With r2SCAN with HSE06 band edges, we obtain for uranium on the thulium site in Tm6UO12 (space group #148) (remark: further charges may be stable; 4f levels left out) a (2+/+) CTL above the VBM of 2.37 eV and a (2+/+) CTL below the CBM of 1.35 eV.
Calculations on a neutral indium vacancy in Cu2In2O5 (space group #33) (site 4a at 0.21 0.29 0.39, In-rich) with r2SCAN yield an energy of formation with atoms fixed at their unrelaxed positions of 8.11 eV.
With r2SCAN with HSE06 band edges, we obtain for gallium on the nitrogen site in Ca6GaN5 (space group #193) (site 6g at 0.7 0 0.25, in the growth that favours it most) (remark: further charges may be stable) a formation energy at the VBM for charge state +4 of -1.88 eV.
With r2SCAN with HSE06's shift, we obtain for amorphous Sb0.09Se0.91 a computed Tauc gap of 1.520 eV and a RI at 1550 nm of 2.653.
With r2SCAN, we obtain for the 197Au Mössbauer spectrum of Pd12Au6In (space group #148) a quadrupolar splitting for Au of -0.13 mm/s, an electric field gradient (EFG) V_zz at gold nuclei of -1.17 ×10²¹ V/m² and an Au-site field-gradient asymmetry parameter of 0.30.
Calculations on Ba2Ag2Au (space group #38) with r2SCAN yield an electric field gradient (EFG) V_zz at gold nuclei of 23.4 ×10²¹ V/m², an Au-site field-gradient asymmetry parameter of 0.56, an unsigned quadrupole coupling constant (QCC) of Au of 310 MHz and a highest ν_NQR(Au) of 163 MHz.
Calculations on BaMgAu2 (space group #166) with r2SCAN yield an electric field gradient (EFG) V_zz at gold nuclei of 20.8 ×10²¹ V/m², an Au-site field-gradient asymmetry parameter of 0.00, an unsigned quadrupole coupling constant (QCC) of Au of 275 MHz and a highest ν_NQR(Au) of 138 MHz.
With r2SCAN, we obtain for Ba5Si2Sb (space group #140) a V/N of 39 Å^3/atom.